Simulation summary

CaMgC3 (Pmn21) by PET-MAD-S 1.6 (machine-learned potential) (remark: doubtful: the cell and its end members may not have kept one structure) → ΔE_mix vs. Pnnm Mg2C3 and Pnnm Ca2C3 18.89 meV per atom
Hf4TiN4(001) surface (I4/m), slab thickness = 9.0 Å by WC → density of electronic states g(E) within roughly 0.2 eV on either side of the Fermi level 0.406 states/eV per atom
ThBrCl (P21/m), Se substitutional on Br (Se_Br), 1 out of 8 by r2SCAN+D3(BJ) → unit-cell parameter a 6.358 Å, b-axis lattice constant 3.718 Å, c-axis lattice parameter 7.239 Å, avg. dopant–NN distance (3 neighbors) 2.870 Å, relative change in mean atomic volume 1.841 %
SrCuInS3(010) surface (P21/m), slab thickness = 7.8 Å by PBEsol+U → EA 3.4 eV
Sr5Ca2 (C2/c) by WC → density of electronic states g(E) within roughly 0.4 eV on either side of the Fermi level 1.404 states/eV per atom
La2OS2(010) surface (Cmc21), slab thickness = 15.3 Å by PBEsol+D3 → ionization potential (IP) 4.4 eV
SbSe11Cl6 (P1), dopants close together by r2SCAN+D3(BJ) (remark: doubtful: the reference from which the result counts may be unsound) → pair interaction energy (negative = attractive) -0.206 eV
Al5P3AsSb (R3m), O substituting for P (site 2 of 3), 1 in 12 by DFT-PBEsol → calculated energy of the lowest unoccupied state relative to the highest occupied state 0.000 eV
SnSi4 (Imma), neutral Si interstitial (Si_i), silicon-rich, 50 atoms/cell by DFT-HSE06 (remark: doubtful: it includes the strain energy of another functional's geometry) → E_form 4.0 eV
PtTeSe4 (P-1) by rVV10 → atomic volume 26 Å³ per atom
Y3AgZn2 (P4/mmm) by r2SCAN+SOC → density of electronic states g(E) within roughly 0.2 eV on either side of the Fermi level 0.773 states/eV per atom
MgNiSi (P4/nmm) by DFT-r2SCAN → density of electronic states g(E) within roughly 0.2 eV on either side of the Fermi level 0.492 states/eV per atom
Hf2NbGa(110) surface (P4/mmm), slab thickness = 9.7 Å by DFT-HSE06 → density of electronic states g(E) within roughly 0.2 eV on either side of the Fermi level 0.905 states/eV per atom
YHfSb (P4/nmm) by DFT (LDA) → calculated E_gap 0.0 eV
Mg4YPt2 (P42/mnm), neutral Pt monovacancy (V_Pt), 28 atoms per supercell, pure elements as reference by DFT-PBEsol → E_form 2.5 eV
MgY2Ag5 (I4/mmm) by DFT-PBEsol → density of electronic states g(E) within roughly 0.4 eV on either side of the Fermi level 0.557 states/eV per atom
TaW2Mo (Imm2), neutral antisite W on the Mo sublattice (W_Mo), 36-atom supercell by DFT-r2SCAN → average outward relaxation of the first-neighbor shell around the defect 0.003 Å, displacement d_max of the most displaced host atom 0.006 Å
Ga2Se3 (C2/m), sheet, 2 layers by DFT-r2SCAN → me* 0.21 m₀
BeZnSi2As4 (C2) by DFT-PBEsol → atomic volume 20 Å³ per atom
RbBe4As3 (P4/mmm), neutral As monovacancy (V_As) (4-fold site), 32-atom supercell by DFT-r2SCAN → average outward relaxation of the first-neighbor shell around the defect -0.123 Å, displacement d_max of the most displaced host atom 0.135 Å
Mg2Rh (P-62m) by DFT-HSE06 → density of electronic states g(E) within roughly 0.4 eV on either side of the Fermi level 0.256 states/eV per atom
SrCuO4 (P-1) by DFT-PBEsol → bulk elastic modulus 69 GPa
In4P3Sb (R3m) by DFT-PBEsol → Voigt–Reuss–Hill shear modulus 26.35 GPa, Young's modulus E in the Hill approximation 68.68 GPa, elastic tensor component C11 97.52 GPa, elastic tensor component C12 41.66 GPa, elastic tensor component C13 33.94 GPa, elastic tensor component C33 109.5 GPa
NaBiZr2O6 (C2/m), neutral O monovacancy (V_O) (3-fold site), 30 atoms per supercell, pure elements as reference by DFT-HSE06 → E_form 4.3 eV